Simulation summary

1. ZrPt2Ag (I4/mmm, no. 139), gallium on the platinum site (GaPt), 1 in every 16 substituted: PBEsol density of electronic states g(E) within roughly 0.4 eV on either side of the Fermi level 0.370 states/eV per atom
2. GaAl2P3(110) (Cmc21, no. 36), t_film = 7.6 Å: rMGGAC (remark: doubtful: the run may have ended in a false, metastable or unconverged electronic or spin state) VBM depth below vacuum 6.20 eV